Calculated properties

According to r²SCAN with HSE06's shift, glassy Si$_{19.6}$B$_{10.6}$Mg$_{9}$O$_{54.8}$N$_{6.1}$ (remark: a learned potential made the glass) has a theoretical Tauc gap of 6.05 eV and a refractive index at 633 nm of 1.569.

At the r²SCAN with HSE06's shift level, glassy Al$_{30.2}$Si$_{12.9}$O$_{28.4}$N$_{28.4}$ (remark: a learned potential made the glass) shows a theoretical Tauc gap of 4.64 eV and a refractive index at 633 nm of 1.863.